DFT results

1. diamond cubic Si (Fd-3m), Al on Si's site next to interstitial Ni, charge 0, spin 1/2, about Cs symmetry, nucleus: Si with 1 Ni at 2.32 Å and 4 Si at 2.35 to 2.45 Å, 2.32 Å from the atom with the most spin: PBEsol on HSE06 geometries (remark: the isotropic part lacks core polarization) ²⁹Si isotropic hf coupling (A<sub>xx</sub> + A<sub>yy</sub> + A<sub>zz</sub>)/3 -5.93 MHz, ²⁹Si dipolar hyperfine coupling T (A∥ = a<sub>iso</sub> + 2T) -7.15 MHz
2. beta-Si3N4 (P63/m), interstitial C, charge +1, spin 1/2, about C1 symmetry, nucleus: Si with 3 N at 1.71 to 1.74 Å and 1 C at 1.82 Å, 1.82 Å from the atom with the most spin: DD-PBE0 on HSE06 geometries (remark: the isotropic part lacks core polarization) ²⁹Si isotropic hf coupling (A<sub>xx</sub> + A<sub>yy</sub> + A<sub>zz</sub>)/3 42.7 MHz, ²⁹Si dipolar hyperfine coupling T (A∥ = a<sub>iso</sub> + 2T) 2.39 MHz
3. 4H-silicon carbide, (F<sub>i</sub> + F<sub>i</sub>) complex, 4H polytype, charge -1, spin 1/2, about Cs symmetry, nucleus: Si with 4 C at 1.81 to 1.90 Å, 1.81 Å from the atom with the most spin, mean of 2 alike: HSE (remark: this charge is never the stable one; the isotropic part lacks core polarization) ²⁹Si isotropic hf coupling (A<sub>xx</sub> + A<sub>yy</sub> + A<sub>zz</sub>)/3 25.3 MHz, ²⁹Si dipolar hyperfine coupling T (A∥ = a<sub>iso</sub> + 2T) 0.76 MHz
4. α-quartz SiO2 (P3221), interstitial C, charge -1, spin 1/2, about C1 symmetry, nucleus: Si with 3 O at 1.62 to 1.63 Å and 1 C at 1.81 Å, 1.81 Å from the atom with the most spin, mean of 2 alike: r²SCAN on HSE06 geometries (remark: the isotropic part lacks core polarization) ²⁹Si isotropic hf coupling (A<sub>xx</sub> + A<sub>yy</sub> + A<sub>zz</sub>)/3 44.9 MHz, ²⁹Si dipolar hyperfine coupling T (A∥ = a<sub>iso</sub> + 2T) -3.12 MHz